{"compound": "the reaction MoI* + H* → Mo* + HI* on Si-terminated hexagonal MoSi2(10-11)", "method": "r2SCAN+rVV10//rev-vdW-DF2", "remark": "this method puts whole depositions too far uphill", "energy change of the surface reaction, each species adsorbed on its own [eV]": 2.77}
{"compound": "amorphous TiO2 with 4.1 OH/nm²", "system": "reaction [C4H9S]* + TiCl4 → Cl* + [C4H9S]TiCl3 at a full inhibitor layer of butanethiol (bound by BuSH + OH* → C4H9S* + H2O; 2.7 per nm²), less one molecule per cell,, 1.46 nm² cell", "method": "optB88-vdW//r2SCAN+rVV10", "remark": "not checked against measurements; in the adsorbed product the ligand only bridges to the surface; one patch of a glass that a learned potential made", "ΔE_r for forming the adsorbed products from the non-interacting reactants [eV]": -1.17}
{"compound": "SiOCH, modeled as methylated amorphous SiO2 with 2.8 Si-CH3 and 1.4 OH per nm²", "system": "reaction O-H* + Ru(EtCp)2 → O-Ru(EtCp)* + EtCpH (Ru(EtCp)2 = bis(ethylcyclopentadienyl)ruthenium) at a full inhibitor layer of butyltrihydroxysilane (bound by Si(nBu)(OH)3 → SiC4H11O3* + H*; 2.8 per nm²), 1.45 nm² cell", "method": "HSE06-D3(BJ)//r2SCAN+rVV10", "remark": "not checked against measurements; one patch of a glass that a learned potential made; the slab may have a lower form", "ΔE_r for forming the adsorbed products from the non-interacting reactants [eV]": 2.01, "energy of the separated products relative to the separated reactants [eV]": 2.84}
{"compound": "Ru(CO)2* → Ru(CO)* + CO* on Ru(10-11)", "method": "r2SCAN+rVV10//rev-vdW-DF2", "remark": "this method puts whole depositions too far uphill", "energy change of the surface reaction, each species adsorbed on its own [eV]": 0.04}
{"compound": "bare (110) face of tungsten", "system": "reaction [O]* + MoCl5 → Cl* + [O]MoCl4 at a full inhibitor layer of butanoic acid (bound by nPrCOOH → C4H7O* + O* + ½ H2; 4.0 per nm²), 1.48 nm² cell", "method": "optB88-vdW//r2SCAN+rVV10", "remark": "not checked against measurements", "energy of the separated products relative to the separated reactants [eV]": 0.67}
{"compound": "bare (110) face of molybdenum", "system": "reaction SiH2(NEt2)2 → C8H21N2Si* + H* (by C-H scission; SiH2(NEt2)2 = bis(diethylamino)silane), 1.12 nm² cell", "method": "r2SCAN+rVV10", "remark": "not checked against measurements", "ΔE_r for forming the adsorbed products from the non-interacting reactants [eV]": -4.19}
{"compound": "BH2F(a) → BHF(a) + H(a) on the Rh(111) facet", "method": "RPBE//rev-vdW-DF2", "remark": "not checked against measurements", "energy change of the surface reaction, each species adsorbed on its own [eV]": -0.78}
{"compound": "reaction Ti(CH3CH(CH3)O)3(NH3)* → Ti(CH3CH(CH3)O)3* + NH3* on N/Ti-terminated TiN(100)", "method": "r2SCAN+rVV10//rev-vdW-DF2", "remark": "this method puts whole depositions too far uphill", "energy change of the surface reaction, each species adsorbed on its own [eV]": 0.23}
{"compound": "cyclo[CH2CHCHCHCHCHCHCH]* → cyclo[CHCHCHCHCHCHCHCH]* + H* on Cu(111)", "method": "r2SCAN+rVV10//rev-vdW-DF2", "remark": "not checked against measurements", "energy change of the surface reaction, each species adsorbed on its own [eV]": -0.29}
{"compound": "amorphous Si3N4 surface with 4.3 NH2 nm⁻² and 4.3 NH nm⁻²", "system": "reaction Hhfac → hfac* + H* (by O-H scission, opening one of the surface's Si-N bonds; Hhfac = hexafluoroacetylacetone (enol)), 1.16 nm² cell", "method": "ωB97M-V//r2SCAN+rVV10", "remark": "not checked against measurements; its edge-sharing tetrahedra may be unusually reactive; one patch of a glass that a learned potential made; the slab has a lower form", "ΔE_r for forming the adsorbed products from the non-interacting reactants [eV]": -0.90}
{"compound": "CH2CCH(ads) → CH2CC(ads) + H(ads) on ε-TaN(10-11) (N termination)", "method": "rev-vdW-DF2", "remark": "not checked against measurements", "energy change of the surface reaction, each species adsorbed on its own [eV]": 0.02}
{"compound": "the reaction acac* + O* → CH3C(O)CC(CH3)O* + OH* on Ir(211)", "system": "acac: acetylacetonate", "method": "optB88-vdW//rev-vdW-DF2", "remark": "not checked against measurements", "energy change of the surface reaction, each species adsorbed on its own [eV]": -0.11}
{"compound": "bare C54-TiSi2(001)", "system": "reaction Ru(chd)(CO)3 → C9H7O3Ru* + H* (by C-H scission; Ru(chd)(CO)3 = tricarbonyl(1,3-cyclohexadiene)ruthenium), 1.57 nm² cell", "method": "RPBE//r2SCAN+rVV10", "remark": "not checked against measurements; the product is barely a minimum; the slab has a lower form", "ΔE_r for forming the adsorbed products from the non-interacting reactants [eV]": 0.19}
{"compound": "Al(CH3)Br* dissociation to AlBr* + CH3* on Al3Ti(110)-Al", "method": "rev-vdW-DF2", "remark": "this method puts whole depositions too far uphill", "energy change of the surface reaction, each species adsorbed on its own [eV]": 0.51}
{"compound": "buckled-dimer p(2×2) phase of the clean (100) face of silicon", "system": "reaction PH3 → PH2* + H*, 1.18 nm² cell", "method": "rev-vdW-DF2//r2SCAN+rVV10", "remark": "not checked against measurements", "ΔE_r for forming the adsorbed products from the non-interacting reactants [eV]": -1.84}
{"compound": "otherwise H-covered Ge/Si(001)-(2×1) with 1 ML Ge", "system": "reaction SiHCl* → Si* + HCl(g) (elimination from an adsorbed fragment; the group's Cl leaves with one of its own H atoms) bridging the two atoms of one dimer (Ge and Ge), 2.36 nm² cell", "method": "HSE06-D3(BJ)//r2SCAN+rVV10 with a ωB97M-V cluster correction", "remark": "not checked against measurements", "E_rxn to fully separated products [eV]": 2.28, "ΔE_r to the adsorbed product state, prior to desorption [eV]": 2.16, "desorption energy of the volatile product [eV]": 0.11}